At the r2SCAN on r2SCAN+rVV10 geometries level, a free-standing (001) film of 6 cation layers cut from polar orthorhombic (Pca21) Hf0.5Zr0.5O2 (polar axis c, Hf and Zr in alternate planes, with 1 HF taken up on each face per 26 Å² cell, faces named by its polarization as cut) (remark: not checked against measurements; the film left that phase as it relaxed, and what it became depends on the search; sensitive to the arrangement of H) shows an E_vac(P+ face) − E_vac(P− face) of 0.00 eV.
At the LDA on r2SCAN+rVV10 geometries level, a free-standing (001) slab of polar orthorhombic (Pca21) ZrO2 with 6 cation layers (polar axis c, with 4 H2O taken up on each face and 1 × (H⁺ taken off on the positive face and H⁺ added on the negative face) per 27 Å² cell) (remark: not checked against measurements; some molecules are loosely bound and turn easily; sensitive to the arrangement of H) shows an E_vac(P+ face) − E_vac(P− face) of -0.24 eV.
At the LDA on r2SCAN+rVV10 geometries level, a free-standing (111) film of 5 cation layers cut from polar orthorhombic (Pca21) HfO2 (polar axis c, with 3 HCl taken up on each face per 45 Å² cell) (remark: not checked against measurements; sensitive to the arrangement of H) shows an E_vac(P+ face) − E_vac(P− face) of -1.50 eV.